| Formula | Symmetry | Theory | Result |
|---|---|---|---|
| SrAlAmO₄ | I4mm | r2SCAN | magnetization M 0.0 μB per atom |
| CeMgInBr₆ | P-31c | r2SCAN+U | E_VBM − E_VBM(opposite spin) 0.15 eV; opposite-spin CBM relative to the overall CBM 0.85 eV |
| HfTiAg₂ | P4mm | r2SCAN | abs(m_spin) on Ti (SOC) 0.67 μ_B |
| Ba₂Ca | R-3m | r2SCAN | absorption cross section per unit volume of a small sphere in water from 400 to 700 nm 53 μm²/μm³; absorption cross section per unit volume of a small sphere in water from 700 to 1350 nm 7.5 μm²/μm³ |
| U2Ni3CuSi4 | P-4m2 | r2SCAN | resistivity–mean free path product along the worst axis 40.5 ×10⁻¹⁶ Ω m² |
| La₃Mg₇Ge₄ | C2/m | r2SCAN | interband ε2 averaged over 800–2500 nm 29 |
| K₂SrCdBiSb | Pmc2₁ | r2SCAN+rVV10 shifted to the HSE06 gap | static index of refraction (electronic only) 3.25; ε∞ 10.6; 589 nm refractive index 3.85; long-wavelength birefringence 0.271; birefringence value (Δn) at λ = 589 nm 0.338; threshold energy for direct absorption of 1 per micrometer 0.63 eV |
| CsHPO₃F | P-1 | r2SCAN | electric field gradient (EFG) Vzz at cesium nuclei -3.32 ×10²¹ V/m²; Cs-site field-gradient asymmetry parameter 0.69; magnitude of CQ(Cs) 0.276 MHz; highest NQR transition frequency for Cs 0.056 MHz; electric field gradient (EFG) Vzz at hydrogen nuclei 2.05 ×10²¹ V/m²; H-site field-gradient asymmetry parameter 0.14 |
| Y₂GaSe | R-3m | r2SCAN | real part of the relative permittivity at 633 nm -2.0; imaginary part of the dielectric constant at a wavelength of 633 nm 11 |
| CaGd₂Po₄ | P2/m | r2SCAN+rVV10 | n(Gd 5d) per atom summed over filled states 1.9; centre of gravity of the occupied Gd 5d states with respect to the top of the valence band -2.41 eV; n(Gd 4f) per atom summed over filled states 7.1; centre of gravity of the occupied Gd 4f states with respect to the top of the valence band -5.58 eV; n(Po 6p) per atom summed over filled states 4.7; centre of gravity of the occupied Po 6p states with respect to the top of the valence band -2.02 eV |
| Ca₂Rh₃Ir₂B₄ | Fmmm | r2SCAN | compression modulus 183 GPa |
| CaMnSnO₄ | Imma | HSE06 | calculated bandgap energy 2.0 eV |
| C13H11BrN2O3S | P21 | r2SCAN+rVV10 | ΔE_hull 279 meV atom⁻¹; cohesion energy 4.97 eV atom⁻¹; crystallographic density Dx 1.87 g cm⁻³ |
| Ir₅Ga₂Si | Pbam | r2SCAN | n(Ir 5d) per atom summed over filled states 8.0; band center ε_5d − EF of occupied Ir states -3.38 eV; n(Ga 4s) per atom summed over filled states 1.1; band center ε_4s − EF of occupied Ga states -8.30 eV; n(Ga 4p) per atom summed over filled states 2.2; band center ε_4p − EF of occupied Ga states -5.12 eV |
| C₁₂H₁₅ClO₃S | C2 | r2SCAN+rVV10 shifted to the HSE06 gap | threshold energy for direct absorption of 1 per micrometer 4.70 eV; calculated absorption threshold measured from the band-gap energy 0.10 eV; threshold energy for direct absorption of 10 per micrometer 4.75 eV; α_direct at λ = 589 nm 0.00 per μm; ideal PCE at 0.5 μm absorber thickness (direct transitions only) 0.0 % |
| Y2Pt3InAl4 | P-4m2 | r2SCAN | G-modulus 34.4 GPa; Young modulus 94.2 GPa; Poisson's ratio (μ) 0.37; crystallographic density Dx 8.57 g cm⁻³; inverse volume compressibility 121 GPa; Ranganathan–Ostoja-Starzewski anisotropy index 0.29 |
| Rb₃VBr₆ | P2₁/c | r2SCAN+U+rVV10 | electric field gradient (EFG) Vzz at vanadium nuclei 7.15 ×10²¹ V/m²; V-site field-gradient asymmetry parameter 0.14; magnitude of CQ(V) 8.99 MHz; highest NQR transition frequency for V 1.92 MHz |
| TmPS | Pnma | r2SCAN | hole effective mass along the a axis 0.17 mₑ; hole effective mass along the b axis 0.31 mₑ; hole effective mass along [001] 20 mₑ |
| CaLa₂IrO₆ | P2₁/c | r2SCAN | magnitude of CQ(La) 56.4 MHz; highest NQR transition frequency for La 12.0 MHz |
| K3Ba2NpO6 | C2/m | r2SCAN | magnetization 0.10 T |
| CdSnBrCl₃ | Cmcm | HSE06 | calculated minimum direct band gap 3.30 eV; calculated electronic band gap Eg with SOC included 3.20 eV; calculated Eg^dir (with SOC) 3.23 eV |
| AgCu₃In₄Te₈ | P1 | r2SCAN+rVV10 | electron density-of-states effective mass 0.058 mₑ; effective density of states at the conduction band edge at room temperature 3.5e+17 cm⁻³; gap to the next-higher conduction band 1.01 eV; effective mass of holes 0.52 mₑ; hole DOS effective mass 1.3 mₑ; VB effective density of states at room temperature 3.9e+19 cm⁻³ |
| LaCuF₆ | R-3 | r2SCAN | electric field gradient (EFG) Vzz at lanthanum nuclei -0.34 ×10²¹ V/m²; La-site field-gradient asymmetry parameter 0.00; magnitude of CQ(La) 1.70 MHz; highest NQR transition frequency for La 0.364 MHz; electric field gradient (EFG) Vzz at copper nuclei 0.061 ×10²¹ V/m²; Cu-site field-gradient asymmetry parameter 0.00 |
| LaMnSe₃ | P2₁/c | r2SCAN+rVV10 | 46 component of the elastic stiffness tensor in Voigt notation -8.5 GPa |
| RbLuCuSe₃ | Cmcm | r2SCAN+rVV10 | colour parameter L* 42; colour parameter a* 2; CIE b* -5; chroma C* 5 |
| Fr₃OsO₄ | I4/mmm | r2SCAN | magnetization M 0.1 μB per atom |
| Ni8GaP2 | P-1 | r2SCAN | width of the hyperbolic region 0.00 eV; interband ε2 averaged over 800–2500 nm 43 |
| YbB₂ | P6/mmm | r2SCAN | n(Yb 5d) per atom summed over filled states 1.9; band center ε_5d − EF of occupied Yb states -3.91 eV; n(Yb 4f) per atom summed over filled states 13.4; band center ε_4f − EF of occupied Yb states -0.72 eV; n(B 2p) per atom summed over filled states 2.4; band center ε_2p − EF of occupied B states -2.97 eV |
| Zr₂Cu₃Ga | Fmmm | r2SCAN | real part of the relative permittivity at 633 nm -5.2; imaginary part of the dielectric constant at a wavelength of 633 nm 21 |
| Ac₂CoSi₃ | Fmmm | r2SCAN | n(Ac 6d) per atom summed over filled states 2.2; band center ε_6d − EF of occupied Ac states -2.72 eV; n(Ac 5f) per atom summed over filled states 0.4; band center ε_5f − EF of occupied Ac states -2.98 eV; n(Co 3d) per atom summed over filled states 7.8; band center ε_3d − EF of occupied Co states -1.88 eV |
| La2CoC4 | Ibam | r2SCAN | average net Bader charge per La atom 1.71 e; average net Bader charge per Co atom 0.47 e; average net Bader charge per C atom -0.97 e |
| FeCo₄Ir | P4/mmm | r2SCAN | magnetization M 1.9 μB per atom |